DFT results

According to r2SCAN+rVV10, the etch step (*Ge)2GeF2 + H2O(g) → (*Ge)GeF2(OH) + *GeH (H2O breaking the Ge-Ge back bond; once the site has reacted with 1 HF) on H-covered Ge(111) with one adatom bound to each topmost Ge (1.25 nm² cell) (remark: its k-points omit Γ, so the gap may be too wide) has a highest occupied level of the slab (before the step, relative to vacuum) of -5.20 eV and a lowest unoccupied level of the slab (before the step, relative to vacuum) of -3.65 eV.

According to B3LYP-D4/C-PCM with no outer waters, the Te(C$_4$H$_2$O$_6$)(OH)$_4$²⁻ ion in water solution (octahedral, singlet, ligand bound by 2 alcohol O; ligand, in any protonation state: L-tartrate) has a highest harmonic wavenumber of 3732 cm-1.